Compound  Symmetry  System  Method  Remark  Surface energy per unit area [J/m^2]
PtW  Pmma, #51  (001) face, slab thickness = 15.0 Å  rev-vdW-DF2  doubtful: it includes the strain energy of another functional's geometry  2.66